Simulation summary

[LDA on r2SCAN+rVV10 geometries] a free-standing (101) film of 6 cation layers cut from tetragonal (P42/nmc) HfO2, indexed on a 3.6 × 3.6 × 5.2 Å cell, bare, doped with 2 In for Hf and 1 O vacancy per 45 Å² cell, dopants in the outermost cation layer (remark: not checked against measurements; includes the doped film's leaving its phase): solution energy (taking up bixbyite In2O3 and giving off monoclinic HfO2) = -0.346 eV per In, change on doping in the vacuum-level step (face near the dopants minus far face) = 1.84 eV